First-principles data

Formula & Space group & Method & Result & observed \\
\hline
Hf$_2$ZrB$_2$C$_2$ & R3m, rhombohedral & DFT (r2SCAN) & mass density 10.13 g cm⁻³; cohesive energy 7.61 eV atom⁻¹; density of states at the Fermi energy 0.146 per eV per atom & - \\
MgPdO$_3$ & R-3, rhombohedral & r2SCAN+rVV10 & mass density 5.70 g cm⁻³; decomposition energy ΔE$_d$ (compound minus competing phases) 10 meV per atom; cohesive energy 4.50 eV atom⁻¹ & - \\
LiP & P3221 & r2SCAN+D4 & mass density 1.97 g cm⁻³; decomposition energy ΔE$_d$ (compound minus competing phases) 142 meV per atom & LiP (LiAs type, P21/c): density = 2.022 g/cm³ (single crystal, X-ray density, X-ray diffraction) \\
BaMg$_3$Ag$_2$ & P6/mmm, hexagonal & DFT (r2SCAN) & mass density 4.62 g cm⁻³; decomposition energy ΔE$_d$ (compound minus competing phases) 6 meV per atom; cohesive energy 2.35 eV atom⁻¹; density of states at the Fermi energy 0.52 per eV per atom & - \\
Ti$_2$PTe$_2$ & R-3m, rhombohedral & HSE06+D3 & mass density 6.35 g cm⁻³; decomposition energy ΔE$_d$ (compound minus competing phases) -15 meV per atom & - \\
LaGa$_2$N$_3$ & Cmc2$_1$, orthorhombic & DFT (r2SCAN) & mass density 6.34 g cm⁻³; decomposition energy ΔE$_d$ (compound minus competing phases) 48 meV per atom; cohesive energy 4.91 eV atom⁻¹ & - \\
La$_3$MnO$_7$ & Cmcm, orthorhombic & DFT (r2SCAN) & mass density 6.35 g cm⁻³; decomposition energy ΔE$_d$ (compound minus competing phases) 86 meV per atom; cohesive energy 6.24 eV atom⁻¹; density of states at the Fermi energy 0.36 per eV per atom & - \\
K2OsF6 & P-3m1 & r2SCAN+rVV10 & mass density 4.95 g cm⁻³; decomposition energy ΔE$_d$ (compound minus competing phases) -29 meV per atom; cohesive energy 4.30 eV atom⁻¹ & - \\
titanium(IV) pyrophosphate & P2$_1$/c, monoclinic & r2SCAN+rVV10 & mass density 2.96 g cm⁻³; decomposition energy ΔE$_d$ (compound minus competing phases) -74 meV per atom; cohesive energy 5.92 eV atom⁻¹ & TiP2O7 (cubic, Pa-3): density = 3.106 g/cm³ (x-ray data) \\
SrSn$_2$S$_3$ & Imm2, orthorhombic & r2SCAN+rVV10 & mass density 4.53 g cm⁻³; decomposition energy ΔE$_d$ (compound minus competing phases) 71 meV per atom; cohesive energy 4.13 eV atom⁻¹ & - \\
Ba$_3$ScN$_3$ & Pnma, orthorhombic & DFT (r2SCAN) & mass density 5.44 g cm⁻³; cohesive energy 4.44 eV atom⁻¹ & - \\
Cu$_3$TiTe$_3$I & R3m, rhombohedral & r2SCAN+rVV10 & mass density 5.95 g cm⁻³; decomposition energy ΔE$_d$ (compound minus competing phases) 16 meV per atom; cohesive energy 3.69 eV atom⁻¹ & - \\
GeAs$_2$Se$_3$ & P4$_1$2$_1$2, tetragonal & r2SCAN+rVV10 & mass density 4.52 g cm⁻³; decomposition energy ΔE$_d$ (compound minus competing phases) 58 meV per atom; cohesive energy 3.18 eV atom⁻¹ & - \\
YbRu$_2$Ir$_2$Sb$_{12}$ & C2/m, monoclinic & DFT (r2SCAN) & mass density 9.05 g cm⁻³; decomposition energy ΔE$_d$ (compound minus competing phases) 2 meV per atom; cohesive energy 3.92 eV atom⁻¹; density of states at the Fermi energy 0.01 per eV per atom & - \\
Li6Zn2In4Ga8Se12S5 & P-3m1 & r2SCAN+rVV10 & mass density 4.51 g cm⁻³; decomposition energy ΔE$_d$ (compound minus competing phases) 40 meV per atom; cohesive energy 3.45 eV atom⁻¹ & - \\
TlGaO$_3$ & P6$_3$/mmc, hexagonal & DFT (r2SCAN) & mass density 8.68 g cm⁻³; decomposition energy ΔE$_d$ (compound minus competing phases) 28 meV per atom; cohesive energy 4.06 eV atom⁻¹ & - \\
Ag$_2$ZnSiO$_4$ & P2$_1$, monoclinic & DFT (r2SCAN) & mass density 5.90 g cm⁻³; decomposition energy ΔE$_d$ (compound minus competing phases) 26 meV per atom; cohesive energy 4.50 eV atom⁻¹ & - \\
Zn$_3$WN$_4$ & Pmn2$_1$, orthorhombic & DFT (r2SCAN) & mass density 7.43 g cm⁻³; decomposition energy ΔE$_d$ (compound minus competing phases) -188 meV per atom; cohesive energy 4.36 eV atom⁻¹ & - \\
1T-silicon ditelluride & - & rev-vdW-DF2 & mass density 5.67 g cm⁻³; decomposition energy ΔE$_d$ (compound minus competing phases) 77 meV per atom; density of states at the Fermi energy 0.565 per eV per atom & SiTe2 (CdI2 type, P-3m1): density = 4.39 g/cm³ (pycnometry) \\
tetraarsenic trisulfide & R3m, rhombohedral & r2SCAN+rVV10 & mass density 3.63 g cm⁻³; decomposition energy ΔE$_d$ (compound minus competing phases) 15 meV per atom; cohesive energy 3.19 eV atom⁻¹ & As4S3 (dimorphite, Pnma): density = 3.58 g/cm³ (measured density) \\
Cs$_4$TeI$_2$ & Cmmm, orthorhombic & r2SCAN+rVV10 & mass density 3.25 g cm⁻³; decomposition energy ΔE$_d$ (compound minus competing phases) 124 meV per atom; cohesive energy 2.66 eV atom⁻¹ & - \\
Ge2SeS & P21/m & r2SCAN+rVV10 & mass density 4.76 g cm⁻³; decomposition energy ΔE$_d$ (compound minus competing phases) 30 meV per atom; cohesive energy 3.72 eV atom⁻¹ & - \\
Zr(SeO3)2 & Pa-3 & r2SCAN+rVV10 & mass density 3.72 g cm⁻³; cohesive energy 4.96 eV atom⁻¹ & Zr(SeO3)2 (phase not stated): density = 4.3 g/cm³ \\
palladium monotelluride & R3m, rhombohedral & DFT (r2SCAN) & mass density 8.44 g cm⁻³; decomposition energy ΔE$_d$ (compound minus competing phases) 2 meV per atom; density of states at the Fermi energy 0.43 per eV per atom & PdTe (kotulskite, nickeline type, P63/mmc): density = 9.18 g/cm³ \\
V$_2$BrClF$_4$ & P2$_1$/m, monoclinic & r2SCAN+U+rVV10 & mass density 3.51 g cm⁻³; decomposition energy ΔE$_d$ (compound minus competing phases) 34 meV per atom & - \\
LiMgTi2TaC2O3 & R3m & DFT (r2SCAN) & mass density 6.32 g cm⁻³; decomposition energy ΔE$_d$ (compound minus competing phases) 53 meV per atom; cohesive energy 6.49 eV atom⁻¹; density of states at the Fermi energy 0.15 per eV per atom & - \\
ZrGeSi & Cmcm, orthorhombic & DFT (r2SCAN) & mass density 6.07 g cm⁻³; decomposition energy ΔE$_d$ (compound minus competing phases) 6 meV per atom; cohesive energy 5.39 eV atom⁻¹; density of states at the Fermi energy 0.20 per eV per atom & - \\
LaRh$_2$PtB$_2$ & Cmmm, orthorhombic & DFT (r2SCAN) & mass density 11.12 g cm⁻³; cohesive energy 6.20 eV atom⁻¹; density of states at the Fermi energy 0.247 per eV per atom & - \\
Li$_2$ScZr$_4$Se$_8$ & C2/m, monoclinic & DFT (r2SCAN) & mass density 5.51 g cm⁻³; decomposition energy ΔE$_d$ (compound minus competing phases) 62 meV per atom; cohesive energy 4.93 eV atom⁻¹; density of states at the Fermi energy 0.42 per eV per atom & - \\
TiTa$_3$V$_2$C & Fd-3m, cubic & DFT (r2SCAN) & mass density 11.42 g cm⁻³; decomposition energy ΔE$_d$ (compound minus competing phases) 100 meV per atom; cohesive energy 6.78 eV atom⁻¹; density of states at the Fermi energy 0.69 per eV per atom & - \\
MgTiB$_4$ & P6/mmm, hexagonal & DFT (r2SCAN) & mass density 3.54 g cm⁻³; decomposition energy ΔE$_d$ (compound minus competing phases) 5 meV per atom; cohesive energy 5.84 eV atom⁻¹; density of states at the Fermi energy 0.15 per eV per atom & - \\
RuRhAl$_2$ & Fm-3m, cubic & DFT (PBEsol) & mass density 8.18 g cm⁻³; decomposition energy ΔE$_d$ (compound minus competing phases) -16 meV per atom; density of states at the Fermi energy 0.27 per eV per atom & - \\